{"compound": "gaseous Ru(cod)(CO)", "system": "name: carbonyl(1,5-cyclooctadiene)ruthenium", "method": "binary-encounter-Bethe (BEB) theory on G0W0 levels//ωB97X-D3(BJ)", "remark": "not checked against measurements", "total electron ionization (EI) cross-section maximum [Å²]": 33.3, "electron energy at which the ionization cross section peaks [eV]": 72}